Simulation summary

PBEsol gives H6InO6Y (P-6) a min. optical phonon freq. at Γ (imag. as negative) of 118.0 cm^-1, a ⟨ε∞⟩ of 3.540, an orientationally averaged refractive index in the long-wavelength limit of 1.882 and a double refraction (ne − no) of 0.126.